First-principles data

When the gas-phase reaction Ta(O)Et3 → Ta(O)HEt2 + C2H4 is calculated with transition-state theory on ωB97M-V (remark: not checked against measurements; the saddle lies below the separated products), the log10 of the high-pressure-limit unimolecular rate constant k∞ in s⁻¹ at 200 °C is -2.1, the log10 of the high-pressure-limit unimolecular rate constant k∞ in s⁻¹ at 300 °C is 0.3 and the log10 of the high-pressure-limit unimolecular rate constant k∞ in s⁻¹ at 400 °C is 2.0.
We ran one-shot HSE06 on r2SCAN+rVV10 orbitals and geometries on a free-standing (-111) slab of monoclinic (P21/c) HfO2 with 5 cation layers (44 Å² surface cell, 1 × (one O swapped for 2 F) on each of the top and bottom faces) (remark: not checked against measurements; the k-mesh can miss a band edge) and found that its ionisation potential averaged over the two faces is 8.19 eV, its χ (mean of both faces) is 2.29 eV and its calculated energy gap (counting any surface states) is 5.9 eV.
When [Al(C3H6NO3)(H2O)4]²⁺ dissolved in water (octahedral, singlet, ligand bound by 1 amine N and 1 carboxyl O, protonated at alcohol O; ligand, in any protonation state: L-serinate) is calculated with ωB97M-V/SMD//B3LYP-D4 with no outer waters, the Wiberg index of the aluminum–carboxyl oxygen bond is 0.45, the Al–N(amine) Wiberg bond index is 0.37, the smallest Wiberg bond order among the Al–OH2 bonds is 0.36 and the max Wiberg BO for Al–aqua bonds is 0.38.
When the gas-phase dissociative electron attachment e⁻ + AlH(vinyl) → Al(vinyl) + H⁻ is calculated with PBE0-D3(BJ)//ωB97X-D3(BJ) (remark: not checked against measurements), the thermochemical threshold at 0 K is 1.42 eV.
When the gas-phase reaction Al(CH3)ClF → AlF + CH3Cl is calculated with r2SCAN+rVV10//PBE0-D3(BJ) (remark: not checked against measurements), the reaction enthalpy at 298 K is 308.0 kJ/mol.
When Ge replacing Si complexed with an O self-interstitial (Ge_Si–O_i) in low quartz (O2Si) (charge +2, spin 1, about C1 symmetry, nucleus: O with 1 O at 1.22 Å, part of the defect and with the most spin) is calculated with HSE06, the ¹⁷O A-tensor eigenvalue of smallest magnitude is 73.2 MHz, the ¹⁷O HFC principal value A_ii (second largest in magnitude) is -87.3 MHz, the ¹⁷O principal hyperfine coupling constant (largest in magnitude) is -102 MHz and the core-polarisation term of the isotropic ¹⁷O HFCC is 91.2 MHz.
We ran ωB97X-D3(BJ) on gaseous InH(OMe)2⁻ (doublet, anion of: hydridodimethoxoindium) and found that its r(In-H) (center to ligand) is 1.781 angstrom, its r(In-O) (center to ligand) is 2.086 angstrom, its smallest H–In–O bond angle is 107 degrees, its ∠(H–In–O)_max is 108 degrees and its θ(O–In–O) is 103 degrees.
When Sn replacing Ga (Sn_Ga) in zinc indium gallium oxide (ZnInGaO4) (R3m) (ordered cell, defect charge +1, defect density 1e20 cm⁻³, scattering by free carriers not included) is calculated with HSE06 (partly with r2SCAN force constants) + T-matrix and Boltzmann transport (remark: the same calculation in r2SCAN missed its lab check on dopants that give free carriers; the defect's scattering is probably a little low; the real, disordered material conducts heat much less well), the avg. phonon-defect scattering rate (ΔIFC only, f = 0.5 THz) is 0.0023 ns⁻¹, the avg. phonon-defect scattering rate (ΔIFC only, f = 1 THz) is 0.037 ns⁻¹, the avg. phonon-defect scattering rate (ΔIFC only, f = 1.5 THz) is 0.20 ns⁻¹, the avg. phonon-defect scattering rate (ΔIFC only, f = 2 THz) is 0.69 ns⁻¹, the avg. phonon-defect scattering rate (ΔIFC only, f = 3 THz) is 18 ns⁻¹ and the avg. phonon-defect scattering rate (ΔIFC only, f = 4 THz) is 8.7 ns⁻¹.